Computed values

HSE06@PBE predicts that CsF2Na (#123) has a calculated band gap of 5.9 eV.

TPSS predicts that Al5AuCo2MnPt (#6) has an electronic DOS in a window of about ±0.2 eV centered on the Fermi energy of 0.413 states/eV per atom, a spin polarization near the Fermi level of -31.21 % and a largest on-site spin moment of 1.701 μB.

PET-MAD-S 1.6 (machine-learned potential) gives an atomically thin sheet of MoO6W (in-plane strain: +0.75%, biaxial) an elastic strain energy of 1.704 meV per atom and a mean in-plane 2D stress (positive = tensile) of 2.083 N/m.

LDA predicts that CdMn3Te4 (#164) (remark: not the ground state) has an electronic DOS in a window of about ±0.2 eV centered on the Fermi energy of 0.789 states/eV per atom, a spin polarization near the Fermi level of -13.21 % and a largest on-site spin moment of 3.789 μB.

PBE+D3(BJ) predicts that Cl2NbP2Sc (#187) has an electronic DOS in a window of about ±0.2 eV centered on the Fermi energy of 0.575 states/eV per atom.

PBEsol predicts that Sr2CrSnO6 (Fm-3m) has an electronic DOS in a window of about ±0.2 eV centered on the Fermi energy of 0.431 states/eV per atom, a spin polarization near the Fermi level of 100 % and a largest on-site spin moment of 1.898 μB.

SevenNet-0 (machine-learned potential) predicts that Cr3Hf2ZrN6 (Amm2) (at 12 GPa) has an atomic volume of 10 Å3/atom.

PBEsol predicts that NaTiNBr (R3m) (+2% biaxial strain in the (11-20) plane, other dimensions held) has a net magnetic moment μ of 0.2 μB/atom.

PET-OMat-S (machine-learned potential) predicts that SiMo (Pm-3m) has an atomic volume of 14 Å3/atom.

r2SCAN predicts that Al2NP (#156) has a lowest zone-centre optic mode frequency (negative when imaginary) of 160.0 cm⁻¹.

PET-OMat-S (machine-learned potential) predicts that Mg3MnO4 (#221) (+2% biaxial strain parallel to (001)) has an elastic strain energy of 6.203 meV per atom and an average in-plane stress (tensile positive) of 4.650 GPa.

revTPSS predicts that AlGa3N6Y2 (#8) has an electron effective mass of 0.29 mₑ.